r2SCAN gives W2Ir3Co3 [P-6m2, No. 187] a total magnetic moment per atom of 0.42 Bohr magnetons per atom.
r2SCAN+SOC predicts that L10 NiPt [P4/mmm] (-1.2% biaxial strain in the (100) plane) has a total magnetic moment per atom of 0.58 Bohr magnetons per atom. When unstrained NiPt (disordered, Fm-3m) is measured, the saturation moment per atom is 0.25 μB (disordered, vibrating sample magnetometer).
WC gives Fe3Ir [P4/mmm, No. 123] a total magnetic moment per atom of 2.15 Bohr magnetons per atom.
LAK predicts that CrRh3 [Pm-3m, No. 221] (+3.6% uniaxial strain along [111]) has a total magnetic moment per atom of 0.45 Bohr magnetons per atom.
GAM predicts that Li3CrH6 [C2/m, No. 12] has a total magnetic moment per atom of 0.30 Bohr magnetons per atom.
TM gives CoNiAgCu [Pmm2, No. 25] a total magnetic moment per atom of 0.54 Bohr magnetons per atom.
rev-vdW-DF2 gives ZrVSe4 [P2/m, No. 10] a total magnetic moment per atom of 0.18 Bohr magnetons per atom.
rev-vdW-DF2 gives MoReS3Se [P3m1, No. 156] a total magnetic moment per atom of 0.07 Bohr magnetons per atom.
PBEsol gives PrNiO2 [P4/mmm] a total magnetic moment per atom of 0.47 Bohr magnetons per atom.
HSE06 gives Ta3MoCo2Cu2 [P4mm] a total magnetic moment per atom of 0.26 Bohr magnetons per atom.
HSE06 gives FeMn2S4 [C2/m, No. 12] (remark: doubtful: the cell isn't fully relaxed) a total magnetic moment per atom of 1.71 Bohr magnetons per atom.
EV93 gives ZnNiO2 [Pmmm, No. 47] a total magnetic moment per atom of 0.00 Bohr magnetons per atom.
r2SCAN gives VMoF6 [P4/mmm, No. 123] (P4/mmm order with 67% unlike pairs) a total magnetic moment per atom of 0.62 Bohr magnetons per atom.
PBEsol gives TiVCu [Cmmm, No. 65] (on the lattice of HfTiCu) a total magnetic moment per atom of 0.27 Bohr magnetons per atom.
PBEsol gives FeCoO4 [Imm2] (on the lattice of FeIrO4) a total magnetic moment per atom of 0.16 Bohr magnetons per atom.
r2SCAN gives CoNi3Cu3 [I4mm, No. 107] a total magnetic moment per atom of 0.53 Bohr magnetons per atom.
vdW-DF2 gives Mn3NbZn8 [P3m1] (at 15 GPa) (remark: doubtful: the result may owe much to the strain of another method's geometry) a total magnetic moment per atom of 0.50 Bohr magnetons per atom.
HSE06 predicts that CoAs2O6 [P-31m, No. 162] has a total magnetic moment per atom of 0.33 Bohr magnetons per atom.
r2SCAN gives Mn3As [P6_322, No. 182] (remark: not the ground state) a total magnetic moment per atom of 3.07 Bohr magnetons per atom.
SCAN gives MgRuO4 [I4_1/amd, No. 141] a total magnetic moment per atom of 0.00 Bohr magnetons per atom.
PBEsol gives Na2MnSnO4 [P2/m, No. 10] (spins alternating (100) planes) a total magnetic moment per atom of 0.00 Bohr magnetons per atom.
HSE06 predicts that MnAu8Cu2 [C2/m] has a total magnetic moment per atom of 0.41 Bohr magnetons per atom.
r2SCAN gives ScTi4Tl5 [P4/mmm] a total magnetic moment per atom of 0.03 Bohr magnetons per atom.
TM gives Sr2LaFe3O9 [P-3m1, No. 164] a total magnetic moment per atom of 0.67 Bohr magnetons per atom.